[r²SCAN+D3(BJ)] monoclinic ordered In0.2Ga0.8As in Cm, No. 8, (010) facet, slab thickness = 8.1 Å: electron affinity = 3.86 eV
[BLYP] trigonal TaV3Ga2C2 (tantalum vanadium gallium carbide) in P3m1, No. 156, (11-20) facet, slab thickness = 7.4 Å: density of states within about 0.2 eV of the Fermi energy = 0.737 states/eV per atom